Calculated properties

| crystal | symmetry | method | magnetic moment [μB/atom] |
|---|---|---|---|
| C$_5$H$_4$CuN$_3$O | Pnma | r2SCAN+rVV10 | 0.00 |
| Li$_3$CuNp$_2$S$_6$ | C2/m | r2SCAN meta-GGA | 0.00 |
| Cs2NaPuBr5 | Cmc2_1 | r2SCAN+U | 0.67 |
| Ce3PuO8 | R-3m | r2SCAN meta-GGA | 0.00 |